Simulation summary

r2SCAN with spin–orbit coupling run on ZrTi2N4 (space group Cmcm, #63), electrons (remark: The undoped crystal's own electrons and holes change the coefficient by 10 μV/K or more up to 10²⁰ per cm³ at 300 K, up to 10²¹ at 600 K and up to 10²¹ at 900 K, and the second set's often at heavier doping and lower temperature too. Those values, of which some even have their sign reversed, hang on the overlap, and on giving electrons and holes the same relaxation time. r2SCAN can close a real gap. HSE06 gives these bands no gap) finished: Seebeck coefficient at 900 K (doping 1e+18 per cm³) = 4 μV/K, Seebeck coefficient at 900 K (doping 1e+19 per cm³) = 4 μV/K, Seebeck coefficient at 900 K (doping 1e+20 per cm³) = 0 μV/K, Seebeck coefficient at 900 K (doping 1e+21 per cm³) = -38 μV/K